At the r2SCAN level, LiGd2Ru (space group Fm-3m) shows an absorptive part of the interband relative permittivity at 3 eV of 12 and an absorptive part of the interband relative permittivity at 5 eV of 7.7.
According to r²SCAN+rVV10, tetragonal BaGeLi2Te4 (space group I-42m) has a mean Bader charge on lithium atoms of 0.89 e, a mean Bader charge on barium atoms of 1.43 e, a mean Bader charge on germanium atoms of 0.49 e and a mean Bader charge on tellurium atoms of -0.92 e.
At the r2SCAN level, triclinic NbO6SbTi (space group P-1) shows a 24 component of the elastic stiffness tensor in Voigt notation of 31.9 GPa, a 25 component of the elastic stiffness tensor in Voigt notation of -1.3 GPa, a 26 component of the elastic stiffness tensor in Voigt notation of -1.9 GPa, a 34 component of the elastic stiffness tensor in Voigt notation of 33.1 GPa, a 35 component of the elastic stiffness tensor in Voigt notation of 0.2 GPa and a 36 component of the elastic stiffness tensor in Voigt notation of -1.0 GPa.
At the r2SCAN level, CuCrHfS4 (space group P21/m) shows a Cr quadrupolar coupling magnitude of 2.72 MHz, a frequency of the uppermost Cr NQR line of 1.36 MHz, a principal component of the electric field gradient at the hafnium site of -5.71 ×10²¹ V/m², an EFG asymmetry parameter η at the Hf site of 0.07, a Hf quadrupolar coupling magnitude of 465 MHz and a frequency of the uppermost Hf NQR line of 99.6 MHz.
According to r²SCAN+rVV10, orthorhombic Cs3HSe (space group Pmmn) has an enthalpy of formation of -0.87 eV per atom.
At the r2SCAN level, LiTi2(AsO4)3 (space group R-3c) shows a calculated band gap of 2.95 eV.
According to r2SCAN, monoclinic Ni2PdRh6 (space group C2/m) has a mean Bader atomic volume of nickel of 10.6 Å^3, a mean Bader atomic volume of rhodium of 14.1 Å^3 and a mean Bader atomic volume of palladium of 14.5 Å^3.
According to r2SCAN, orthorhombic AuGa (space group Cmcm) has a L* of 81, a colour parameter a* of -1, a CIELAB b* of -2 and a CIELAB chroma C* of 2.
At the r2SCAN level, tetragonal Ba2F2O2Pd (space group I4/mmm) shows a 11 component of the elastic stiffness tensor in Voigt notation of 154 GPa, a 12 component of the elastic stiffness tensor in Voigt notation of 86.0 GPa, a 13 component of the elastic stiffness tensor in Voigt notation of 52.7 GPa, a 33 component of the elastic stiffness tensor in Voigt notation of 130 GPa, a 44 component of the elastic stiffness tensor in Voigt notation of 35.8 GPa and a 66 component of the elastic stiffness tensor in Voigt notation of 47.0 GPa.
At the r2SCAN level, rhombohedral AtLaNa2O6 (space group R-3) shows a hole effective mass mh* in the (001) plane of 3.2 mₑ and a hole effective mass along the c axis of 2.9 mₑ.
At the r2SCAN level, YPd2O4 (space group I41/a) shows an absorptive part of the interband relative permittivity at 0.5 eV of 4.6, an absorptive part of the interband relative permittivity at 0.75 eV of 2.9, an absorptive part of the interband relative permittivity at 1 eV of 3.0, an absorptive part of the interband relative permittivity at 1.25 eV of 3.1, an absorptive part of the interband relative permittivity at 1.5 eV of 3.0 and an absorptive part of the interband relative permittivity at 2 eV of 1.2.
According to r²SCAN+U, triclinic BaCoLa8O26Si6 (space group P1) has an effective density of states for holes at room temperature of 6.2e+20 cm^-3, an E(VB) − E(VB−1) in the spin channel of the valence-band maximum of 0.03 eV and an energy separation between the spin-up and spin-down valence-band maxima of 0.18 eV.
At the r2SCAN level, cubic Laves phase Al2Dy shows a shear elastic modulus of 67.2 GPa, an elastic modulus of 160 GPa, a Poisson ratio of 0.19, a volumetric mass density of 5.99 g/cm³, a bulk modulus under hydrostatic loading of 87.3 GPa and a universal elastic anisotropy (AU) of 0.07. In the lab, Al2Dy (Fd-3m) shows a density of 5.965 g/cm³ (X-ray density).
At the r2SCAN level, Ca6Pd5 (space group Immm) shows an unscreened intraband plasma energy of 3.47 eV, a lowest bare plasma energy over all polarisations of 3.35 eV, an energy of the lowest-lying plasmon of 9.49 eV, a localised surface plasmon Q factor (−ε1/ε2) for 633 nm light of 1.2, an αs (opaque sample) of 33 % and a VLT (10 nm film) of 47 %.
At the r²SCAN shifted to the HSE06 gap level, cubic ordered Cs0.875Na0.125Si (space group Pa-3) shows a n(0) of 2.53, a high-frequency dielectric constant of 6.39, an index of refraction at 589 nm of 3.07, a lowest photon energy with direct absorption coefficient α_dir ≥ 1 μm⁻¹ of 2.24 eV, a calculated blueshift of the absorption onset from the bandgap of 0.09 eV and a lowest photon energy with direct absorption coefficient α_dir ≥ 10 μm⁻¹ of 2.46 eV.
At the r2SCAN level, trigonal Ba2S6TiV (space group P-3m1) shows an enthalpy of formation of -1.78 eV per atom.
At the r²SCAN+rVV10 shifted to the HSE06 gap level, monoclinic I4InK2Na (space group P2/m) shows a n(0) of 1.95, a high-frequency dielectric constant of 3.81, an index of refraction at 589 nm of 2.04, an optical birefringence (λ → ∞) of 0.027, a birefringence Δn at 589 nm of 0.031 and a reciprocal dispersive power of 15.
According to r²SCAN+rVV10, orthorhombic I3SU (space group Imma) has a VBM offset between the two spin channels of 0.08 eV and an opposite-spin conduction band edge above the CBM of 0.70 eV.
At the r²SCAN shifted to the HSE06 gap + SOC level, rhombohedral H2PoZr (space group R3m) shows an ordinary refractive index at 589 nm of 3.05 and a refractive index for 589 nm light polarised parallel to the c-axis of 4.22.
According to HSE06, triclinic C26H24N6O4 (space group P-1) has a calculated band gap of 3.02 eV.
At the r2SCAN level, orthorhombic Ca3GaP3 (space group Cmce) shows a m*_DOS (electrons) of 0.53 mₑ, an effective conduction band density of states (300 K) of 9.7e+18 cm^-3, a gap to the next-higher conduction band of 0.41 eV, a mh* of 0.79 mₑ, a mdh* of 0.87 mₑ and an effective density of states for holes at room temperature of 2e+19 cm^-3.
According to r²SCAN+U shifted to the HSE06 gap, LTO La2NiO4 has a n(0) of 2.13, a high-frequency dielectric constant of 4.56, an index of refraction at 589 nm of 2.19, an optical birefringence (λ → ∞) of 0.083, a birefringence Δn at 589 nm of 0.087 and a reciprocal dispersive power of 31.
At the r2SCAN level, tetragonal CaOSrTe (space group P4/nmm) shows an electron effective mass m* of 0.35 mₑ.
At the r2SCAN level, orthorhombic CuGe2La (space group Cmcm) shows a Cu quadrupolar coupling magnitude of 0.819 MHz and a frequency of the uppermost Cu NQR line of 0.470 MHz.
According to r2SCAN, the 193Ir Mössbauer spectrum of Ca3Ir4Sn4 (space group I-43m) has an Ir isomer shift relative to Ir metal of -0.61 mm/s.
According to r2SCAN, cubic RhSc4Zn (space group F-43m) has a V/N of 20.2 Å³/atom.
At the HSE06 level, monoclinic Ba2GaOSb (space group P21/m) shows a calculated min. direct gap of 0.69 eV, a calculated E_gap with SO coupling of 0.50 eV and a calculated Eg^dir (with SOC) of 0.67 eV.
At the r2SCAN level, Sc5Ag3 (space group P4/mmm) shows a shear elastic modulus of 35.0 GPa, an elastic modulus of 91.0 GPa, a Poisson ratio of 0.30, a volumetric mass density of 5.37 g/cm³, a bulk modulus under hydrostatic loading of 75.7 GPa and a universal elastic anisotropy (AU) of 0.50.
At the r²SCAN+rVV10 level, Sr2NiP (space group R3m) shows an enthalpy of formation of -0.75 eV per atom.
At the r2SCAN level, tetragonal In3Sc2Sr (space group P4/mmm) shows a V/N of 25.5 Å³/atom.
At the r2SCAN level, rhombohedral Ce5Gd2O13 (space group R3m) shows an enthalpy of formation of -3.68 eV per atom.
At the r2SCAN level, Mg5Pd2 (space group P63/mmc) shows a plasma frequency ωp of 4.92 eV, a vF,rms of 6.73 ×10⁵ m/s, a bulk resistivity × electron mean free path of 14.7 ×10⁻¹⁶ Ω m², a lowest plasma frequency ωp of 4.36 eV, an ωp,max of 5.89 eV and a resistivity × MFP along the best axis of 11.1 ×10⁻¹⁶ Ω m².